HSE run on C11H11N3O6S (Cc) finished: theoretical min. direct gap = 2.84 eV, theoretical SOC-corrected band gap = 2.84 eV
r2SCAN+U+rVV10 shifted to the HSE06 gap run on CsBiVI6 (P312) finished: long-wavelength limit of the optical refractive index n_∞ = 2.10, high-frequency relative permittivity = 4.42, 589 nm refractive index = 2.24, optical birefringence (λ → ∞) = 0.081, 589 nm birefringence = 0.116, V_d = 10
r2SCAN+rVV10 run on C7H7NO5 (P21/c) finished: hull distance = 228 meV per atom, atomisation energy per atom = 4.99 eV atom⁻¹, D_calc = 1.69 g/cc
r2SCAN+rVV10 run on Na3NdEr2Se6 (C2/m) finished: heat of formation = -1.98 eV atom⁻¹
r²SCAN run on YPd2Pt3 (P6/mmm) finished: DOS at E_F with SOC = 0.76 per eV per atom
r²SCAN run on Pt3GaSi2 (P21/m) finished: Drude plasma energy ħΩ_p = 4.02 eV, Fermi velocity v_F (rms) = 6.59 ×10⁵ m/s, ρ·λ = 21.3 ×10⁻¹⁶ Ω m², lowest plasma frequency ω_p = 3.34 eV, largest intraband plasma frequency = 4.78 eV, product of bulk resistivity and mean free path (ρ_0λ) along the optimal axis = 16.3 ×10⁻¹⁶ Ω m²
r²SCAN run on V2Ni3Rh3 (Pmmm) finished: density of states at the Fermi level = 0.73 per eV per atom
r²SCAN run on MgSn4 (I4/mmm) finished: average Bader volume per Mg atom = 8.2 Å^3, average Bader volume per Sn atom = 34.5 Å^3
r²SCAN run on CeRhSb (Pnma) finished: heat of formation = -1.09 eV atom⁻¹
r2SCAN shifted to the HSE06 gap run on GdCuO2 (P63/mmc) finished: direct absorption onset at α = 1 μm⁻¹ = 4.05 eV, theoretical excess of the optical onset over the energy gap = 0.12 eV, direct absorption onset at α = 10 μm⁻¹ = 4.10 eV, 589 nm absorption coefficient due to k-conserving transitions = 0.00 per μm, ideal PCE at 0.5 μm absorber thickness (direct transitions only) = 0.0 %
r²SCAN run on Ag3(SO4)Cl (P-43m) finished: V/N = 15.6 Å^3/atom
r2SCAN+rVV10 shifted to the HSE06 gap run on K2AuAsS4 (P21/m) finished: index of refraction at 13° to the a-axis for a wavelength of 589 nm = 2.20, 589 nm refractive index for polarization 15° off the c-axis = 2.39, n_b(589 nm) = 2.70
r²SCAN run on YAuZn11 (C2/m) finished: reflectance (λ = 450 nm) = 65 %, reflectance (λ = 550 nm) = 62 %, reflectance (λ = 633 nm) = 64 %, reflectance (λ = 650 nm) = 65 %
r2SCAN+rVV10 run on RbBiCdSe3 (P21/m) finished: principal component of the electric field gradient at the rubidium site = -0.87 ×10²¹ V/m², EFG asymmetry parameter η at the Rb site = 0.18, Rb NQCC (absolute value) = 2.79 MHz, position of the highest-frequency peak in the rubidium NQR spectrum = 1.40 MHz, principal component of the electric field gradient at the bismuth site = -15.2 ×10²¹ V/m², EFG asymmetry parameter η at the Bi site = 0.07
r²SCAN run on Sr2Ag6GaAl (C2/m) finished: interband ε_2 at 0.5 eV = 89, interband ε_2 at 0.75 eV = 71, interband ε_2 at 1 eV = 38, interband ε_2 at 1.25 eV = 25, interband ε_2 at 1.5 eV = 18, interband ε_2 at 2 eV = 12
r2SCAN+rVV10 run on zinc(II) nitrate (R3) finished: energy separation between the two highest valence bands = 0.39 eV
r2SCAN+rVV10 run on C8H7N3O3S (P-1) finished: n-type DOS effective mass = 6.5 m₀, CB effective density of states at 300 K = 4.1e+20 cm⁻³, gap to the next-higher conduction band = 0.07 eV, hole eff. mass = 5.8 m₀, hole DOS effective mass = 5.9 m₀, N_V (300 K) = 3.6e+20 cm⁻³
r²SCAN run on SrPt2Sn2 (P21/m) finished: Pt 5d orbital occupancy per atom = 9.2, Pt 5d-band center vs. E_F (occupied states) = -3.43 eV, Sn 5s orbital occupancy per atom = 1.5, Sn 5s-band center vs. E_F (occupied states) = -7.72 eV, Sn 5p orbital occupancy per atom = 2.9, Sn 5p-band center vs. E_F (occupied states) = -3.30 eV
r²SCAN run on LaNiAuSi2 (I-4m2) finished: DOS at E_F with SOC = 0.43 per eV per atom
r²SCAN run on TaPd6Au5 (Cmmm) finished: real relative permittivity (n² − k²) at 633 nm = -2.0, imaginary relative permittivity (2nk) at 633 nm = 32
r2SCAN shifted to the HSE06 gap run on Na5SrTaP4 (Cc) finished: long-wavelength limit of the optical refractive index n_∞ = 2.51, high-frequency relative permittivity = 6.31, 589 nm refractive index = 2.99, optical birefringence (λ → ∞) = 0.063, 589 nm birefringence = 0.077, direct absorption onset at α = 1 μm⁻¹ = 2.23 eV
r2SCAN+U run on CoAuO2 (P63/mmc) finished: hull distance = 0.0 meV per atom, D_calc = 10.88 g/cc, formation energy per atom including spin-orbit coupling = -0.866 eV atom⁻¹
r²SCAN run on SrAu2InAl (I-4m2) finished: mean Bader effective charge Q_B of Sr = 1.45 e, mean Bader effective charge Q_B of Au = -1.56 e, mean Bader effective charge Q_B of In = 0.40 e, mean Bader effective charge Q_B of Al = 1.28 e
r²SCAN run on lithium hydrogen difluoride (R-3m) finished: m_h (∥ ab) = 4.2 m₀, c-axis hole effective mass = 5.2 m₀